Q: What does DFT (PBEsol) give for W2CSi [Imm2]?
A: The bulk modulus is 243 GPa.

Task: estimate the DFT (r2SCAN) result for Rb2KNbO4 [I-42m].
Answer: bulk modulus 32 GPa

Q: What does DFT (PBEsol) give for Pd$_7$Sn [Fm-3m, #225]?
A: The bulk modulus is 192 GPa.

Task: estimate the DFT (PBEsol) result for Cd6S2Se3Te [P3m1].
Answer: bulk modulus 52 GPa

Task: estimate the SevenNet-0 (machine-learned potential) result for Ag3BiS4 [I-42m] (remark: doubtful: it relaxed to a cell whose proportions differ from the given one's by over 8%).
Answer: bulk modulus 52 GPa

Q: What does MACE-MPA-0 (machine-learned potential) give for MoVRuC [P-3m1, #164]?
A: The bulk modulus is 199 GPa.

Task: estimate the DFT (PBEsol) result for LaSeF [P-6m2, #187].
Answer: bulk modulus 88 GPa

Q: What does DFT (PBEsol) give for BeMg$_3$Se$_4$ [I-42m, #121]?
A: The bulk modulus is 54 GPa.

Task: estimate the DFT (r2SCAN) result for PbScO2F [P21/m].
Answer: bulk modulus 49 GPa

Task: estimate the DFT (PBEsol) result for Nb$_4$ZnGaC$_2$ [P-6m2, #187].
Answer: bulk modulus 180 GPa

Q: What does DFT (PBEsol) give for InGa$_2$Sb$_3$ [Pmm2, #25]?
A: The bulk modulus is 48 GPa.

Q: What does DFT (PBEsol) give for PtAuIn$_2$ [P-3m1, #164]?
A: The bulk modulus is 109 GPa.

Task: estimate the MACE-MPA-0 (machine-learned potential) result for Sr$_2$HfS$_4$ [I4/mmm, #139].
Answer: bulk modulus 65 GPa

Task: estimate the MACE-MPA-0 (machine-learned potential) result for NbCoSi [P-62m].
Answer: bulk modulus 220 GPa

Task: estimate the PET-MAD-S 1.6 (machine-learned potential) result for NaIn$_3$P$_2$Te$_2$ [P-4m2, #115] (remark: doubtful: the cell is unstable against strain in DFT).
Answer: bulk modulus 39 GPa

Q: What does MACE-MPA-0 (machine-learned potential) give for InGa5P3Sb3 [P3m1]?
A: The bulk modulus is 51 GPa.

Task: estimate the hybrid DFT (HSE06) result for CaThF6 [Fm-3m].
Answer: bulk modulus 53 GPa

Task: estimate the DFT (PBEsol) result for Ag$_2$ZnGeSe$_2$Te$_2$ [C2, #5].
Answer: bulk modulus 52 GPa

Q: What does DFT (PBEsol) give for Fe$_3$CoPt$_2$ [P4/mmm, #123]?
A: The bulk modulus is 223 GPa.

Q: What does DFT (PBEsol) give for CsNaMgSe$_2$ [I-4m2, #119]?
A: The bulk modulus is 21 GPa.

Q: What does DFT (PBEsol) give for Pb$_2$Sb$_2$O$_4$BrCl [Amm2, #38]?
A: The bulk modulus is 54 GPa.

Task: estimate the GFN1-xTB (tight binding) result for GaAl3AsP2Sb [Amm2].
Answer: bulk modulus 69 GPa

Task: estimate the DFT (PBEsol) result for CuAl$_2$Se$_4$ [I-42m, #121].
Answer: bulk modulus 42 GPa

Task: estimate the WC result for K$_3$Ta$_2$BiO$_9$ [P-3m1, #164].
Answer: bulk modulus 164 GPa